Relaxed structures from a DFT study of the aqueous equilibrium [TaO(OH)4(H2O)]⁻ + C2H5NO2 ⇌ [TaO(C2H4NO2)(OH)3]⁻ + 2 H2O; ligand, in any protonation state: acetohydroxamate

They can include metastable forms and fragments. Learned potentials proposed many of the starting structures.

A dissolved species (2 C, 7 H, 1 N, 6 O and 1 Ta atoms, charge -1, singlet), relaxed in B3LYP-D4 in a continuum of water:
17
pbc="F F F"
Ta 1.718 0.448 0.462
C -2.524 -0.586 -0.779
C -1.223 -0.039 -0.289
O -0.124 -0.66 -0.428
N -1.197 1.138 0.315
O -0.013 1.634 0.755
H -2.704 -1.56 -0.3
H -3.361 0.091 -0.562
H -2.456 -0.75 -1.865
O 2.919 -1.06 -0.108
O 1.221 -0.636 2.079
O 2.768 1.647 1.271
O 1.876 1.116 -1.419
H 1.398 0.655 -2.123
H -2.022 1.715 0.476
H 0.645 -1.406 1.965
H 3.078 -1.748 0.553

A dissolved species (2 C, 9 H, 1 N, 7 O and 1 Ta atoms, charge -1, singlet), relaxed in B3LYP-D4 in a continuum of water:
20
pbc="F F F"
Ta -0.537 -0.898 1.506
C 1.119 1.652 -2.674
C 0.232 0.755 -1.849
O -0.067 -0.403 -2.225
N -0.207 1.272 -0.699
O -1.061 0.61 0.127
H 1.285 2.633 -2.208
H 0.658 1.794 -3.663
H 2.088 1.151 -2.822
O -2.503 -0.842 1.726
O -0.312 0.263 3.11
O -0.331 -2.524 2.596
O 1.363 -0.338 1.183
O -0.388 -2.11 -0.062
H 0.052 2.212 -0.404
H -3.063 -0.149 1.35
H 0.557 0.586 3.384
H -0.322 -3.402 2.187
H 1.758 -0.637 0.352
H -0.322 -1.625 -0.916

A dissolved species (2 C, 7 H, 1 N, 6 O and 1 Ta atoms, charge -1, singlet), relaxed in B3LYP-D4 in a continuum of water:
17
pbc="F F F"
Ta 1.821 0.278 0.447
C -2.52 -0.568 -0.627
C -1.173 -0.104 -0.176
O -0.116 -0.776 -0.374
N -1.069 1.056 0.455
O 0.149 1.484 0.878
H -3.311 0.148 -0.364
H -2.502 -0.713 -1.718
H -2.736 -1.541 -0.16
O 2.945 -1.124 -0.381
O 1.332 -0.869 2.032
O 3.012 1.295 1.306
O 1.77 1.17 -1.378
H 1.102 1.854 -1.526
H -1.859 1.666 0.662
H 0.605 -1.498 1.922
H 2.549 -1.757 -0.999

A dissolved species (2 C, 9 H, 1 N, 7 O and 1 Ta atoms, charge -1, singlet), relaxed in B3LYP-D4 in a continuum of water:
20
pbc="F F F"
Ta -0.019 1.01 1.04
C 0.804 -1.748 -2.446
C 0.294 -1.016 -1.252
O 0.885 0.007 -0.772
N -0.802 -1.405 -0.639
O -1.212 -0.703 0.445
H 0.163 -2.602 -2.703
H 0.851 -1.053 -3.299
H 1.826 -2.101 -2.241
O 1.101 -0.342 1.998
O 1.517 2.175 0.403
O 0.315 2.352 2.511
O -1.647 0.896 2.275
O -1.123 2.004 -0.319
H -1.366 -2.21 -0.911
H 1.18 -1.247 1.666
H 1.86 1.856 -0.444
H -0.357 2.261 3.203
H -2.258 0.204 1.984
H -2.011 1.663 -0.498

A dissolved species (2 C, 7 H, 1 N, 6 O and 1 Ta atoms, charge -1, singlet), relaxed in B3LYP-D4 in a continuum of water:
17
pbc="F F F"
Ta 1.687 0.231 0.416
C -2.671 -0.522 -0.571
C -1.318 -0.082 -0.119
O -0.265 -0.752 -0.351
N -1.192 1.053 0.55
O 0.041 1.451 0.952
H -3.455 0.184 -0.266
H -2.667 -0.614 -1.668
H -2.885 -1.515 -0.149
O 2.789 -1.279 -0.32
O 1.361 -0.948 2.009
O 2.851 1.36 1.161
O 1.593 0.984 -1.457
H 2.261 1.651 -1.67
H -1.97 1.667 0.788
H 0.747 -1.692 1.929
H 3.093 -1.177 -1.233

A dissolved species (2 C, 9 H, 1 N, 7 O and 1 Ta atoms, charge -1, singlet), relaxed in B3LYP-D4 in a continuum of water:
20
pbc="F F F"
Ta -1.427 0.967 -0.116
C 2.661 -2.088 0.734
C 1.307 -1.656 0.234
O 0.27 -2.31 0.487
N 1.285 -0.527 -0.485
O 0.148 -0.057 -1.062
H 2.636 -2.126 1.834
H 3.468 -1.415 0.413
H 2.866 -3.104 0.366
O -0.074 1.336 1.271
O -2.349 0.623 -1.844
O -2.047 -0.781 0.586
O -0.957 2.765 -0.889
O -2.916 1.718 0.949
H -1.336 -1.462 0.537
H -1.382 3.09 -1.696
H 0.885 1.299 1.151
H -3.055 2.676 0.933
H -2.127 1.094 -2.659
H 2.144 -0.042 -0.742

A dissolved species (2 C, 7 H, 1 N, 6 O and 1 Ta atoms, charge -1, singlet), relaxed in B3LYP-D4 in a continuum of water:
17
pbc="F F F"
Ta -0.489 0.148 1.115
C 1.398 -0.374 -2.791
C 1.099 -0.204 -1.336
O -0.156 -0.081 -0.952
N 2.053 -0.176 -0.454
O 1.488 -0.003 0.817
H 1.011 0.49 -3.355
H 0.892 -1.275 -3.174
H 2.478 -0.464 -2.962
O -0.588 2.116 0.957
O -0.731 -1.788 1.439
O -0.231 0.348 3.07
O -2.437 0.201 0.681
H -1.326 2.664 1.258
H -1.538 -2.198 1.781
H -0.038 1.234 3.411
H -2.885 -0.637 0.495

A dissolved species (2 C, 7 H, 1 N, 6 O and 1 Ta atoms, charge -1, singlet), relaxed in B3LYP-D4 in a continuum of water:
17
pbc="F F F"
Ta 1.079 -1.155 0.705
C -1.051 1.52 -2.169
C -0.566 0.733 -0.999
O 0.459 -0.034 -1.078
N -1.186 0.807 0.159
O -0.725 0.087 1.204
H -1.94 2.114 -1.917
H -1.291 0.831 -2.993
H -0.247 2.189 -2.511
O 2.443 -1.9 -0.184
O 2.078 0.493 1.275
O 1.143 -1.888 2.554
O -0.297 -2.535 0.232
H -1.214 -2.367 0.49
H -2.008 1.391 0.315
H 1.747 -1.467 3.183
H 1.575 1.182 1.733

A dissolved species with 12 outer waters (2 C, 31 H, 1 N, 18 O and 1 Ta atoms, charge -1, singlet), relaxed in B3LYP-D4 in a continuum of water:
53
pbc="F F F"
Ta 1.173 0.19 -0.445
C -3.119 -0.446 -1.768
C -1.785 0.006 -1.275
O -0.787 -0.786 -1.199
N -1.614 1.256 -0.906
O -0.386 1.639 -0.452
H -3.478 -1.266 -1.127
H -3.853 0.37 -1.765
H -3.008 -0.84 -2.79
O 2.214 -1.526 -0.633
O 0.504 -0.528 1.31
O 2.321 1.407 0.203
O 1.483 0.443 -2.376
H 1.142 -0.173 -3.062
H -2.351 1.993 -0.925
H 0.111 -1.42 1.39
H 2.326 -2.109 0.153
O -3.524 3.31 -0.881
H -4.427 2.968 -0.969
H -3.466 3.655 0.047
O -1.103 -3.468 -1.077
H -1.094 -2.485 -1.202
H -1.975 -3.766 -1.375
O -0.228 0.895 3.46
H 0.048 0.332 2.682
H -1.017 0.461 3.818
O 2.957 2.536 4.312
H 2.678 2.9 3.434
H 3.805 2.965 4.498
O 1.348 -3.365 -2.472
H 1.7 -2.707 -1.821
H 0.485 -3.618 -2.084
O -0.673 3.081 1.874
H -0.577 2.612 1.01
H -0.601 2.349 2.536
O 2.382 -3.303 1.499
H 2.697 -4.164 1.184
H 1.405 -3.402 1.58
O -0.362 -3.216 1.531
H -0.735 -3.434 0.642
H -0.974 -3.585 2.184
O 2.123 3.502 1.882
H 2.269 2.749 1.249
H 1.144 3.531 1.953
O 0.622 -1.434 -4.273
H 0.85 -2.196 -3.68
H -0.346 -1.431 -4.309
O 4.411 -1.362 -2.258
H 3.627 -1.423 -1.658
H 4.128 -0.747 -2.951
O -3.157 4.148 1.691
H -2.237 3.796 1.823
H -3.078 5.109 1.787

A dissolved species with 12 outer waters (2 C, 31 H, 1 N, 18 O and 1 Ta atoms, charge -1, singlet), relaxed in B3LYP-D4 in a continuum of water:
53
pbc="F F F"
Ta 0.92 -0.075 0.226
C -2.68 -1.643 -1.97
C -1.68 -0.946 -1.113
O -0.627 -1.521 -0.686
N -1.872 0.312 -0.766
O -0.931 0.914 0.009
H -3.087 -2.5 -1.412
H -3.5 -0.975 -2.265
H -2.173 -2.031 -2.866
O 2.276 -1.524 0.139
O 0.216 -0.896 1.933
O 1.736 1.383 0.924
O 1.257 0.348 -1.683
H 1.053 -0.266 -2.426
H -2.534 0.962 -1.215
H 0.117 -0.278 2.698
H 2.189 -2.234 0.807
O 0.179 2.951 -2.098
H 0.54 2.039 -2.007
H 0.258 3.326 -1.191
O 2.055 -3.287 -1.99
H 2.231 -2.616 -1.286
H 1.335 -3.82 -1.596
O -0.117 -4.174 -0.386
H -0.88 -4.761 -0.492
H -0.456 -3.259 -0.532
O -1.657 2.499 2.071
H -1.527 1.878 1.311
H -2.615 2.623 2.149
O -2.594 2.642 -2.212
H -1.615 2.79 -2.194
H -2.969 3.408 -1.755
O 0.797 -1.534 -3.672
H 1.261 -2.236 -3.145
H 1.347 -1.404 -4.458
O -0.192 0.989 3.937
H 0.689 1.427 3.894
H -0.768 1.553 3.375
O 0.471 3.825 0.595
H -0.362 3.67 1.079
H 0.974 2.992 0.759
O 2.331 2.078 3.456
H 2.349 3.046 3.493
H 2.176 1.861 2.499
O 1.222 -3.458 2.023
H 0.787 -2.583 2.161
H 0.73 -3.844 1.268
O 3.574 2.737 -0.662
H 3.044 3.026 -1.419
H 2.936 2.235 -0.104
O -2.331 -1.933 1.965
H -1.41 -1.573 1.931
H -2.473 -2.147 2.898
